DFT results

Calculations on beta-CrPO4 [Cmcm] (spins alternating (001) planes) with mBJ yield a largest spin moment on one atom of 2.746 μB. Experiment gives CrPO4 (β, CrVO4 type, Cmcm) an ordered moment of 2.5 μB (for Cr, neutron diffraction).